TaNbRu$_{2}$ (space group P4/mmm, #123), W dopant on a Ta site, biaxial ε$_{∥}$ = -0.8% on (001), 12.5% W
functional: DFT (PBEsol)
density of states within about 0.4 eV of the Fermi level: 0.847 states/eV per atom

InGa3Se4 (space group P3m1), Sn substituting for Ga (site 3 of 3), 16.7% Sn
functional: DFT-LDA
remark: doubtful
net spin moment of the cell: 0.079 μB
largest spin moment on one atom: 0.007 μB